First-principles data

We ran WC on Mg4CuPdGe2 in P-6m2 (+2% uniaxial strain along [1-100], other dimensions held) and found that its calculated electronic band gap is 0.0 eV.

When rock-salt cobalt(II) oxide in Fm-3m ((110) in-plane biaxial strain of +1.6%) is calculated with PBEsol (remark: not the ground state), the calculated electronic band gap is 0.0 eV.

When AlZnNi4Ti2 in P-3m1 (ε_[1-100] = -3.6%, uniaxial) is calculated with HISS, the calculated electronic band gap is 0.0 eV.

When MgSn2PbTe4 in P2/m (on the lattice of MgSn2CdTe4) is calculated with HSE06 (remark: doubtful: so small a gap may close between the k-points), the calculated electronic band gap is 0.0 eV.

We ran r²SCAN on SnTi2 in P63/mmc ((10-10) in-plane biaxial strain of +1.2%) and found that its calculated electronic band gap is 0.0 eV.

When TiSOCl6 in P-1 (at 3 GPa) is calculated with rev-vdW-DF2, the calculated electronic band gap is 2.1 eV.

When Sn2As2Te5 in P-3m1 (-1.5% biaxial strain in the (0001) plane) is calculated with LDA, the calculated electronic band gap is 0.2 eV.

We ran HISS on NiCo2Ta in I-4m2 ([100], [001] shear strain component = +3%) and found that its calculated electronic band gap is 0.0 eV.